Computed values

formula; space group; functional; result
Y2Mn3Sb3O14; C2/m; r2SCAN+U; "first-neighbor distance r(Sb–O) 1.92 Å; first-neighbor distance r(Mn–O) 1.94 Å; first-neighbor distance r(Y–O) 2.26 Å"
intermetallic Fe3Al; P4/mmm; r2SCAN meta-GGA; "nearest-neighbour spacing d(Fe–Fe) 2.49 Å; first-neighbor distance r(Fe–Al) 2.55 Å"
WPt; Amm2; r2SCAN meta-GGA; "first-neighbor distance r(W–Pt) 2.75 Å; nearest-neighbour spacing d(W–W) 2.75 Å; nearest-neighbour spacing d(Pt–Pt) 2.77 Å"
intermetallic La2Mg16Ga; R3m; r2SCAN meta-GGA; "first-neighbor distance r(Mg–Ga) 2.89 Å; nearest-neighbour spacing d(Mg–Mg) 2.95 Å; first-neighbor distance r(La–Ga) 3.31 Å; first-neighbor distance r(La–Mg) 3.60 Å"
intermetallic Mg3RhSn3; P63/mmc; r2SCAN meta-GGA; "first-neighbor distance r(Rh–Sn) 2.75 Å; first-neighbor distance r(Mg–Rh) 2.78 Å"
intermetallic Ga4Sn; I4/mmm; r2SCAN meta-GGA; "nearest-neighbour spacing d(Ga–Ga) 2.45 Å; first-neighbor distance r(Ga–Sn) 3.27 Å"
PaTcH5; Immm; r2SCAN meta-GGA; "first-neighbor distance r(Tc–H) 1.73 Å; first-neighbor distance r(Pa–H) 2.31 Å"
C20H15BrN2OS; P-1; r2SCAN+rVV10; first-neighbor distance r(C–Br) 1.89 Å
ZrAg4; Pnma; r2SCAN meta-GGA; "nearest-neighbour spacing d(Ag–Ag) 2.84 Å; first-neighbor distance r(Zr–Ag) 2.89 Å"
intermetallic Pt6Zn3Ga; P21/m; r2SCAN meta-GGA; "first-neighbor distance r(Pt–Zn) 2.59 Å; first-neighbor distance r(Pt–Ga) 2.61 Å; nearest-neighbour spacing d(Pt–Pt) 2.69 Å"
TlBiSnBr6; P42nm; r2SCAN+rVV10; "first-neighbor distance r(Bi–Br) 2.84 Å; first-neighbor distance r(Sn–Br) 2.91 Å; first-neighbor distance r(Tl–Br) 3.22 Å"
intermetallic LaMgAu2Al2; P-3m1; r2SCAN meta-GGA; "first-neighbor distance r(Au–Al) 2.58 Å; first-neighbor distance r(Mg–Al) 2.93 Å; first-neighbor distance r(La–Au) 3.38 Å"
Cs2AgLaBr6 (cesium silver lanthanum bromide); Fm-3m; r2SCAN+rVV10; "first-neighbor distance r(Ag–Br) 2.80 Å; first-neighbor distance r(La–Br) 2.90 Å; first-neighbor distance r(Cs–Br) 4.03 Å"
K3TaS4 (potassium tantalum sulfide); Pnma; r2SCAN+rVV10; "first-neighbor distance r(Ta–S) 2.27 Å; first-neighbor distance r(K–S) 3.10 Å"
La7In3N2 (lanthanum indium nitride); Cmmm; r2SCAN meta-GGA; "first-neighbor distance r(La–N) 2.47 Å; first-neighbor distance r(La–In) 3.54 Å"
intermetallic FeIr2; Cmcm; r2SCAN meta-GGA; first-neighbor distance r(Fe–Ir) 2.64 Å
Fr3Cu2Br7 (francium copper bromide); I4/mmm; r2SCAN+rVV10; "first-neighbor distance r(Cu–Br) 2.52 Å; first-neighbor distance r(Fr–Br) 3.65 Å"
SrSnO3; C2/c; r2SCAN meta-GGA; "first-neighbor distance r(Sn–O) 1.98 Å; first-neighbor distance r(Sr–O) 2.40 Å"
Sc4MgIr2Zn; R-3m; r2SCAN meta-GGA; "first-neighbor distance r(Sc–Zn) 2.80 Å; first-neighbor distance r(Sc–Ir) 2.82 Å; first-neighbor distance r(Sc–Mg) 2.88 Å"
Mg2AgGe (magnesium silver germanide); P4/mmm; r2SCAN meta-GGA; "first-neighbor distance r(Mg–Ag) 2.88 Å; first-neighbor distance r(Mg–Ge) 2.89 Å"
GaPuO4(OH)2; P-1; r2SCAN meta-GGA; "first-neighbor distance r(O–H) 0.97 Å; first-neighbor distance r(Pu–O) 1.87 Å; first-neighbor distance r(Ga–O) 1.89 Å"
Li3Y3ZrSe8; R-3m; r2SCAN meta-GGA; "first-neighbor distance r(Zr–Se) 2.72 Å; first-neighbor distance r(Li–Se) 2.82 Å; first-neighbor distance r(Y–Se) 2.85 Å"
intermetallic Mg4AuSn; Pnma; r2SCAN meta-GGA; "first-neighbor distance r(Mg–Au) 2.71 Å; first-neighbor distance r(Mg–Sn) 2.91 Å"
MnPt9Sb2 (manganese platinum antimonide); P4/mmm; r2SCAN meta-GGA; "first-neighbor distance r(Mn–Pt) 2.78 Å; nearest-neighbour spacing d(Pt–Pt) 2.78 Å; first-neighbor distance r(Pt–Sb) 2.78 Å"